Simulation summary

We ran PBEsol+DMFT on CoAg3C6N6 [P-31m, No. 162] and found that its largest lasting moment of a d shell in the paramagnet is 0.000 μB and its largest instantaneous moment of a d shell is 1.264 μB.